Nb4PTe4 (Pbam), (010) slab; r2SCAN+rVV10; WF: 4.6 eV
InSnBi (Pnma), (102) slab; r2SCAN+rVV10; WF: 4.1 eV
AlZr3N2 (P63/mmc), (10-10) surface; r2SCAN meta-GGA; WF: 3.3 eV
Th3Pd4 (R-3), (02-21) slab; r2SCAN+rVV10; WF: 3.2 eV
C15 TaV2 (Fd-3m), (311) slab; DFT-LDA; WF: 4.3 eV
NaPt4Si4 (I422), (100) slab; r2SCAN meta-GGA; WF: 3.7 eV
C15 ZrFe2, (100) slab; r2SCAN meta-GGA; WF: 3.7 eV
Zr2CuGe4 (Cmcm), (061) slab; r2SCAN meta-GGA; WF: 4.5 eV
Nb3Tc (P4/mmm), (102) surface; r2SCAN meta-GGA; WF: 4.5 eV
Nb3N (Pnma), (031) surface; DFT-LDA; WF: 4.3 eV
A15 Ta3Au (Pm-3n), (110) surface; r2SCAN meta-GGA; WF: 4.4 eV
Zr5Co4Ni (C2/m), (100) slab; r2SCAN meta-GGA; WF: 3.7 eV
Zr2TiN (Immm), (011) slab; r2SCAN meta-GGA; WF: 3.6 eV
Cr3Ni7 (C2/m), (100) slab; r2SCAN meta-GGA; WF: 4.0 eV
PtAu5 (C2/m), (001) slab; r2SCAN meta-GGA; WF: 5.1 eV
LaCoSb2 (P4/nmm), (101) slab; r2SCAN+rVV10; WF: 4.3 eV
cubic SrCoO3, (110) slab; r2SCAN meta-GGA; WF: 5.8 eV
ullmannite-type PdSbS, (100) slab; r2SCAN meta-GGA; WF: 4.9 eV
D022 TiAl3 (I4/mmm), (110) surface; r2SCAN meta-GGA; WF: 4.2 eV
TiN (P63/mmc), (10-10) surface; r2SCAN meta-GGA; WF: 3.1 eV; vs observed: TiN (Fm-3m): work function 3.74 eV
TaNb2Mo2 (Cmcm), (131) slab; r2SCAN meta-GGA; WF: 4.3 eV
LaMnO3 (Pnma), (210) slab; r2SCAN meta-GGA; WF: 3.9 eV
Y2CdGe2 (P4/mbm), (110) slab; r2SCAN meta-GGA; WF: 3.7 eV
CaPtGe2 (Immm), (103) slab; r2SCAN meta-GGA; WF: 3.7 eV
HfVSi (P4/nmm), (112) slab; r2SCAN meta-GGA; WF: 4.0 eV
Ba4BiS2 (Cmcm), (023) surface; r2SCAN+rVV10; WF: 2.2 eV
VNi6Ge (P4/mmm), (113) slab; r2SCAN meta-GGA; WF: 4.9 eV
LaPdBi2 (P4/nmm), (101) slab; r2SCAN+rVV10; WF: 4.3 eV
Sc2TiPt3 (P4/mmm), (213) slab; DFT (PBEsol); WF: 3.7 eV
Hf2Cr2C3 (C2/m), (001) surface; r2SCAN meta-GGA; WF: 3.9 eV
α-Ta3P, (210) slab; r2SCAN meta-GGA; WF: 3.6 eV
ScRhSi2 (Pnma), (110) surface; r2SCAN meta-GGA; WF: 4.1 eV